Calculated properties

Cu6NbO8 (space group Fm-3m), V_Cu^0 center, 30-atom supercell by r²SCAN+D3(BJ) → DOS near EF (about ±0.4 eV) 0.404 states/eV per atom
Zr2IBr5 (space group Amm2), S substituting for I, 1 in 4 by rVV10 → DOS near EF (about ±0.4 eV) 0.433 states/eV per atom
Hf3Pt2NiAl3 (space group P31m), V_Pt^0 center, 27-atom supercell by HSE06 → DOS near EF (about ±0.4 eV) 0.242 states/eV per atom
Hf6VBi2 (space group P31m) by r²SCAN+SOC → DOS near EF (about ±0.4 eV) 0.716 states/eV per atom
Hf3TaO (space group R-3m) by LAK → DOS near EF (about ±0.4 eV) 0.459 states/eV per atom
HfTi3C2 (space group P-3m1), neutral Hf vacancy, 36-atom cell by r²SCAN → DOS near EF (about ±0.4 eV) 0.741 states/eV per atom
Pd5SnP (space group P4/mmm), In_Sn center, substitution level 1/4 by LDA (VWN) → DOS near EF (about ±0.4 eV) 0.364 states/eV per atom
Ba8Pt3Pd2 (space group C2/m), neutral Pt vacancy (site 1 of 2), 26-atom cell by PBEsol → DOS near EF (about ±0.4 eV) 0.536 states/eV per atom
Ag3Cu2 (space group R-3m), V_Cu^0 center, 35-atom supercell by PBEsol → DOS near EF (about ±0.4 eV) 0.287 states/eV per atom
Zr4NbCN4 (space group R-3m), C_N^0 center (next to 6 Zr), 30-atom supercell by HSE06 → DOS near EF (about ±0.4 eV) 0.254 states/eV per atom
Ti3NSe (space group Cmcm), S_Se center, substitution level 1/6 by MS-PBEl → DOS near EF (about ±0.4 eV) 0.579 states/eV per atom
Mg6GaSn (space group P4/mmm) by PBEsol → DOS near EF (about ±0.4 eV) 0.377 states/eV per atom
Zr4TaN4 (space group I4/m), neutral Zr vacancy, 36-atom cell by HSE06 → DOS near EF (about ±0.4 eV) 0.296 states/eV per atom
Mg3Y3AuAgCu (space group P3), Au_Y^0 center, 27-atom supercell by r²SCAN → DOS near EF (about ±0.4 eV) 0.702 states/eV per atom
Sc5SiSe2S3 (space group C2/m) by OFR2 → DOS near EF (about ±0.4 eV) 0.236 states/eV per atom
HfTiNi4 (space group F-43m), Pt substituting for Ni, 1 in 16 by BEEF-vdW → DOS near EF (about ±0.4 eV) 1.163 states/eV per atom
hP12-tungsten diboride by vdW-DF3-opt1 → DOS near EF (about ±0.4 eV) 0.271 states/eV per atom
HfAs (space group R3m), Zr_Hf center (site 2 of 2), substitution level 1/14 by r²SCAN+SOC → DOS near EF (about ±0.4 eV) 0.258 states/eV per atom
NbIr (space group P4/mmm), Be_Ir center, substitution level 1/16 by HSE06 → DOS near EF (about ±0.4 eV) 0.620 states/eV per atom
MgRhZn (space group I4mm) by v2-sregTM → DOS near EF (about ±0.4 eV) 0.290 states/eV per atom
SrLaAg10 (space group Pmmm), neutral Ag vacancy (site 2 of 5), 24-atom cell by r²SCAN → DOS near EF (about ±0.4 eV) 0.462 states/eV per atom
YAu2Si2 (space group I4/mmm) by r²SCAN → DOS near EF (about ±0.4 eV) 0.234 states/eV per atom
Zr3Fe3NiGe2 (space group P31m), Al_Ge center, substitution level 1/6 by MGGAC → DOS near EF (about ±0.4 eV) 0.672 states/eV per atom, degree of spin polarisation around EF -28.14 %, total spin moment per cell 22.95 Bohr magnetons, maximum local spin moment 2.949 Bohr magnetons
Ti5NbCN5 (space group P3m1) by PBEsol → DOS near EF (about ±0.4 eV) 0.370 states/eV per atom